Calculated properties

We ran r2SCAN on MgBe₃Po₄ in P-43m, no. 215 and found that its bulk modulus is 45 GPa.